We ran r²SCAN ΔSCF on F on O's site next to Mg on Sc's site in cubic Sc2O3 (Ia-3) (charge 0, on the Sc site with 6 O at 2.12 Å, atom: Sc with 5 O at 2.05 to 2.15 Å and 1 F at 2.17 Å, 2.2 Å from the defect) (remark: such values missed their lab check, which had only other elements) and found that its Sc 2p BE shift referenced to the same crystallographic site in the pristine host is 0.21 eV, its Sc 2p core-level shift with respect to the site-averaged pristine bulk value is 0.19 eV, its Sc 2p initial-state CLS vs. the equivalent site in defect-free bulk is 0.20 eV and its final-state relaxation contribution to the Sc 2p BE shift from the perfect-lattice value at the same site is 0.01 eV.

We ran HSE06 ΔSCF on r²SCAN geometries on the vacancy-Sc pair (V_{O}–Sc_{Hf}) in ordered Hf0.5Zr0.5O2 (Pc) (polar orthorhombic phase, Hf and Zr in alternate (001) planes, charge +1, on the O site with 2 Hf at 2.04 to 2.13 Å and 1 Zr at 2.17 Å, atom: Sc with 6 O at 2.07 to 2.26 Å, part of the defect) (remark: such values missed their lab check, which had only other elements) and found that its ΔEB(Sc 2p) relative to Sc_Hf (q = -1) is 0.36 eV.

When Sc on Si's site next to vanadium (V, which isn't a vacancy) on Si's site in 4H-SiC (P63mc) (4H polytype, charge 0, on the Si site with 4 C at 1.88 to 1.89 Å and the Si site with 4 C at 1.89 to 1.90 Å, atom: Sc with 4 C at 2.10 to 2.15 Å, part of the defect) is calculated with PBEsol ΔSCF on r²SCAN geometries (remark: such values missed their lab check, which had only other elements), the ΔEB(Sc 2p) relative to Sc_Si (q = -1) is 0.64 eV.